Crystal  Case  Theory  Remark  Mean ICOHP before surface modification of the Al–F and Al–N backbonds that stay unbroken (surface Al that binds 1 of the added F atoms) [eV]  avg. ICOHP of intact Al–F/Al–N back bonds, after modification, surface Al with 1 added F [eV]
AlN(0001), with three F for every four top Al atoms, after adsorbing 6.0 HF per nm²  1.00 nm² cell  r2SCAN+rVV10  a rebuilt layer, which a real surface needn't reach; from a provisional projection; the polar slab has an unscreened field  -5.57  -5.02